Simulation summary

A neutral Pd antisite on the Au site in Pd5AuIn4 [No. 123] (40-atom cell) was studied in r2SCAN, where its mean outward shift of the defect site's first shell of neighbours equals -0.013 Å and its largest shift of a host atom equals 0.069 Å.

hexagonal U3O8(10-10) (11.7 Å film) was studied in LDA+U, where its largest spin moment on one atom equals 0.838 μB.

Mg4YAg(001) [No. 51] (15.3 Å film) was studied in PBEsol, where its work function equals 3.43 eV.

Within optB88-vdW, CaIrGa4(001) [No. 51] (13.8 Å film) is found to have a work function of 3.44 eV.

Al-site Hg (site 2 of 2) in In5Al2As7 [No. 1] (1 in 4) was studied in SG4, where its calculated gap between filled and empty levels equals 0.000 eV.

Within rev-vdW-DF2, Si-site Pb (next to 4 Mn and 1 Si) in MnFeSi4 [No. 123] (1 in 36) (remark: doubtful) is found to have a net spin moment of the cell of 6.016 μB.

Within PET-MAD-S 1.6 (machine-learned potential), WRh(100) [No. 51] (13.2 Å film) is found to have a surface energy of 2.79 J/m2.

CaNi2P4(010) [No. 70] (11.5 Å film) was studied in HSE06, where its work function equals 3.91 eV.

The (010) surface of Ag2CdSiS3Te [Cm] (15.7 Å film) was studied in rev-vdW-DF2, where its electron affinity equals 4.66 eV.

Within r2SCAN, Ge-site Bi in Li2ZnGeS4 [No. 7] (1 in 4) is found to have a lattice constant a of 6.316 Å, a lattice constant b of 6.637 Å, a lattice constant c of 10.09 Å, a mean distance from the doped site to its 4 nearest neighbours of 2.576 Å and a change in volume per atom of 3.162 %.

Within HSE06, κ-Co3AlC [Pm-3m] is found to have a density of states within about 0.4 eV of the Fermi level of 0.308 states/eV per atom.

A neutral Ge-on-Si antisite (site 2 of 10) in Sn3GeSi10 [Cm] (42-atom cell, from the pure elements) was studied in HSE06 (remark: doubtful: it includes the strain energy of another functional's geometry), where its formation energy equals -0.07 eV.

A neutral vacancy on the Zr sublattice (site 2 of 2) in Zr3V2C5 [No. 12] (30-atom cell, from the pure elements) was studied in PBEsol, where its formation energy equals 6.97 eV.

orthorhombic LuFeO3 [Pnma] was studied in HSE06, where its formation energy equals -2.69 eV/atom.

CrNbCN(11-20) [No. 160] (6.1 Å film) was studied in HSE06, where its calculated band gap equals 0.00 eV.

Within LDA, the (110) surface of Ti4RhCo [P4/mmm] (8.5 Å film) is found to have a density of states within about 0.2 eV of the Fermi level of 1.270 states/eV per atom and a largest spin moment on one atom of 0.002 μB.

Within HSE06, a neutral O vacancy in KHO [P21/c] (24-atom cell, from the pure elements) is found to have a formation energy of 3.76 eV.

Within MS1, S-site Si in 1T-NbS2 [No. 164] (12.5% Si) is found to have a density of states within about 0.4 eV of the Fermi level of 0.477 states/eV per atom.

Within SG4, Tl2HgSiSe4 [No. 121] is found to have a calculated band gap of 0.62 eV.

Cs2SnZn2Te4(010) [No. 12] (9.0 Å film) was studied in LDA, where its ionization energy equals 4.19 eV.

Zn-site Al (site 4 of 7) in ordered Mg0.125Zn0.875S0.625Te0.375 [No. 8] (1 in 14) was studied in r2SCAN+SOC, where its substitution energy equals 1.08 eV.

In substituting for Pd (next to 4 Ag and 8 Pd) in Pd4Ag [C2/m] (1 in 28) was studied in PBEsol (remark: doubtful: it relaxed to a cell whose proportions differ from the given one's by over 8%), where its density of states within about 0.4 eV of the Fermi level equals 1.300 states/eV per atom.

Ti3TaGe2Si6 [No. 21] was studied in BEEF-vdW, where its density of states within about 0.4 eV of the Fermi level equals 0.296 states/eV per atom.

Within r2SCAN, La3Sn4Bi [No. 140] is found to have a lattice constant a of 8.782 Å and a lattice constant c of 12.64 Å.

Within HSE06, a 2D slab of FeNb2S6 [No. 12] (2 layers) (remark: doubtful: the cells may be in different spin or electronic states, so their differences needn't come from the stated change) is found to have a work function of 5.66 eV.

Within AM05, Ge2Si7C [No. 44] is found to have a formation energy of 0.22 eV/atom.

Within LDA, Te-site Bi (6-fold site) in K2Te3 [No. 62] (1 in 24) is found to have a calculated gap between filled and empty levels of 0.030 eV.

Within BEEF-vdW, SrCuBiSe3(010) [No. 11] (8.2 Å film) is found to have a calculated smallest direct gap of 1.209 eV.

Within HSE06, Bi substituting for Si in monoclinic Cu2SiS3 [Cc] (1 in 6) (remark: doubtful: it includes the strain energy of another functional's geometry) is found to have a substitution energy of 2.59 eV.

MgZrSe2 [No. 194] was studied in SG4 (remark: doubtful: the gap is so narrow that the bands may be inverted), where its hole mass (harmonic mean over directions) equals 0.363 m_e.

A neutral Cu vacancy in LaPtCu4 [F-43m] (24-atom cell) was studied in r2SCAN, where its mean outward shift of the defect site's first shell of neighbours equals 0.073 Å and its largest shift of a host atom equals 0.186 Å.

Within PBEsol, alpha-quartz GeO2 is found to have a calculated band gap of 3.36 eV. When GeO2 (P3121) is measured, the band gap is 6.6 eV (hexagonal, quartz type).